First-principles data

With HSE12s, we obtain for hexagonal CoTi₃ (space group P6₃/mmc) (keeping the Ti₃Ga lattice) an electronic density of states near the Fermi level (within about 0.2 eV) of 1.031 states/eV per atom. With PET-MAD-S 1.6 (machine-learned potential), we obtain for tetragonal In₂ZnLa₃ (space group P4/mmm) an elastic tensor component C44 of 25.89 GPa, a polycrystalline Poisson's ratio ν (Hill average) of 0.354, a v_L (polycrystal) of 2.943 km/s, a transverse elastic wave velocity in the polycrystal of 1.400 km/s and a Debye temperature (elastic) of 153.0 K. With DFT-r2SCAN, we obtain for tetragonal LiK₅O₂Po (space group P4/mmm) a lowest ω_opt(Γ) (< 0 if imaginary) of 68.51 cm^-1, an average high-frequency dielectric constant of 3.321 and a long-wavelength refractive index n_∞ averaged over polarisation directions of 1.823. Calculations on monoclinic Au₂RbCs₃P₂ (space group Pm) with DFT-r2SCAN yield a lowest ω_opt(Γ) (< 0 if imaginary) of 30.11 cm^-1. Calculations on CuZn5 (space group R32) with optB88-vdW yield an electronic density of states near the Fermi level (within about 0.2 eV) of 0.166 states/eV per atom. With DFT-r2SCAN, we obtain for tetragonal Zr₃GeO₈ (space group I-42m) (biaxially strained by +1% in the (110) plane) a calculated lowest direct bandgap of 4.760 eV. Calculations on CaAs2 (space group P21/m) with PET-OMat-S (machine-learned potential) yield a lowest ω_opt(Γ) (< 0 if imaginary) of 62.04 cm^-1. Calculations on Al4TeS5 (space group P1) with DFT-PBEsol yield an average high-frequency dielectric constant of 5.973 and a long-wavelength refractive index n_∞ averaged over polarisation directions of 2.444.